DFT results

Calculations on BaAu2InBi intermetallic (I-4m2, tetragonal) with r²SCAN yield an enthalpy of formation of -0.6 eV atom⁻¹.

With PBEsol, we obtain for LiCuAg2ZrSe4 (P-42m, tetragonal) an enthalpy of formation of -0.7 eV atom⁻¹.